Within r2SCAN meta-GGA, InGa4AsP4 (space group I-4) (remark: doubtful: it includes the strain energy of another functional's geometry) is found to have a mixing energy relative to InGa4As5 and InGa4P5 in the I-4 structure of 0.601 meV per atom.